| crystal | symmetry | system | theory | remark | result |
|---|---|---|---|---|---|
| BeO | P63mc | Au migration by the interstitial mechanism, wurtzite, charge -1 | HSE06 hybrid DFT | In r2SCAN a form with the displaced host atom further from the guest, or the host further rearranged, lies up to 0.3 eV below the lowest compact form | migration barrier in the (0 0 1) plane 1.28 eV |
| SiC | P63mc | Mn migration by the interstitial mechanism, 4H, charge +1 | HSE06 hybrid DFT | The lowest form's or the saddle's largest moves, in the smaller cell and then in HSE06, add up to over 0.8 Å, so HSE06's value is less sure; At the highest saddle the closed shell isn't the lowest electronic state; If the spin changes on the way, to 2 unpaired electrons, the barrier in r2SCAN in the smaller cell could be as low as 3.01 eV; If the spin changes on the way, to 4 unpaired electrons, the barrier in r2SCAN could be as low as 2.41 eV; If the spin changes on the way, to 4 unpaired electrons, the barrier in HSE06 could be as low as 2.28 eV | migration barrier in the (0 0 1) plane 3.54 eV |
| La3YO6 | Ia-3 | O migration by the vacancy mechanism, charge: -2, path: the easiest | HSE06 on a learned potential's paths | - | activation barrier for hopping 0.74 eV |
| ZrO2 | - | Zr migration by the vacancy mechanism, monoclinic, charge -4 | RPA+ on r2SCAN's orbitals | not checked against measurements | migration barrier for the shortest hop (3.35 Å) 2.10 eV |
| SnO2 | P4_2/mnm | interstitial Ti diffusion, rutile, triply positive, unpaired electrons: 1 | r2SCAN meta-GGA | At the lowest form or the saddle a carrier is only weakly bound, and spreads over much of the supercell | migration energy barrier along the [0 0 1] direction 0.62 eV; upper limit on E_mig for 3D diffusion 1.33 eV |
| YOF | - | migration of the O vacancy, rhombohedral, doubly positive | r2SCAN meta-GGA | not checked against measurements | migration barrier for the shortest hop (2.78 Å) 0.83 eV |
| CaF2 | - | interstitial Cu diffusion, fluorite-type, singly positive | RPA+ on HSE06's orbitals | r2SCAN's value in the smaller cell, where this and the later corrections are taken, differs from the larger cell's by 0.27 eV; this method missed its lab check | three-dimensional diffusion barrier 1.59 eV |
| SrS | - | S migration by the vacancy mechanism, rock-salt, charge +2 | RPA+ on HSE06's orbitals | not checked against measurements | migration barrier for the shortest hop (4.27 Å) 1.89 eV |
| GaN | P6_3mc | interstitial P diffusion, wurtzite, singly negative | r2SCAN meta-GGA | In r2SCAN a form with the displaced host atom further from the guest, or the host further rearranged, lies up to 0.5 eV below the lowest compact form | migration barrier in the (0 0 1) plane 1.40 eV; upper limit on E_mig for 3D diffusion 1.64 eV |
| TiO2 | I4_1/amd | interstitial Br diffusion, anatase, singly negative | HSE06 hybrid DFT | - | migration barrier in the (0 0 1) plane 0.86 eV |
| AlN | - | interstitial Au diffusion, wurtzite, singly positive | CCSD(T) embedded in RPA+ | r2SCAN's value in the smaller cell, where this and the later corrections are taken, differs from the larger cell's by 0.26 eV; this method missed its lab check | migration barrier in the (0 0 1) plane 1.20 eV |
| TiN | Fm-3m | diffusion of Ti-site Al via Ti vacancies, rock-salt | r2SCAN meta-GGA | The lowest form has the vacancy as far from the guest as the definition allows, so they may repel, and be kept together only by the definition | three-dimensional migration energy 3.80 eV; energy of the highest saddle point for an impurity jump 2.44 eV |
| SiGe | - | interstitial Mn diffusion, ordered zinc-blende, net charge 0, unpaired electrons: 3 | HSE06 hybrid DFT | - | three-dimensional diffusion barrier 0.60 eV |
| GaAlP2 | P-4m2 | Al migration by the interstitial mechanism, charge: 3, path: the easiest | HSE06 on a learned potential's paths | - | activation barrier for hopping 1.28 eV |
| InGaZnO4 | P2/m | interstitial Sb diffusion, ordered crystalline, triply positive | HSE06 hybrid DFT | In r2SCAN a form with the displaced host atom further from the guest, or the host further rearranged, lies up to 0.3 eV below the lowest compact form | migration energy barrier along the [0 1 0] direction 1.50 eV |
| HfSiO4 | - | interstitial Ni diffusion, zircon-type, net charge 0 | r2SCAN meta-GGA | this method missed its lab check | diffusion barrier along [0 0 1] 0.17 eV |
| Ba3In2O6 | I4/mmm | O migration by the vacancy mechanism, charge: -2, path: the easiest | r2SCAN on a learned potential's paths | - | activation barrier for hopping 0.60 eV |
| BAs | F-43m | interstitial Au diffusion, zinc-blende, singly negative | r2SCAN meta-GGA | - | migration barrier in the (1 1 -1) plane 1.71 eV; upper limit on E_mig for 3D diffusion 1.87 eV |
| Si | - | interstitial B diffusion, diamond-cubic, singly negative | HSE06 hybrid DFT | - | three-dimensional diffusion barrier 0.69 eV |
| ZrSiO4 | I4_1/amd | interstitial K diffusion, zircon-type, singly positive | r2SCAN meta-GGA | - | migration energy barrier along the [0 0 1] direction 0.05 eV; upper limit on E_mig for 3D diffusion 2.16 eV |
| ZnSe | F-43m | interstitial Hf diffusion, zinc-blende, doubly positive | HSE06 hybrid DFT | - | three-dimensional migration energy 0.67 eV |
| Al2O3 | - | La migration by the vacancy mechanism, corundum, on Al's site, paired with a vacancy of Al, charge -3 | HSE06 hybrid DFT | The lowest form has the vacancy as far from the guest as the definition allows, so they may repel, and be kept together only by the definition; this method missed its lab check | three-dimensional diffusion barrier 2.67 eV |
| ZnO | P6_3mc | diffusion of O-site C via O vacancies, wurtzite, net charge 0 | r2SCAN meta-GGA | - | three-dimensional migration energy 1.81 eV; energy of the highest saddle point for an impurity jump 0.91 eV |
| HfO2 | - | diffusion of O-site N via O vacancies, polar orthorhombic, singly negative | RPA+ on HSE06's orbitals | The program warned of excitonic_instability at the lowest form or on the highest hop, so an electronic state may not be the lowest; At the highest saddle the closed shell isn't the lowest electronic state; If the spin changes on the way, to 2 unpaired electrons, the barrier in HSE06 could be as low as 3.03 eV; The program warned of excitonic_instability and gap_may_close; this method missed its lab check | diffusion barrier along [0 0 1] 2.99 eV |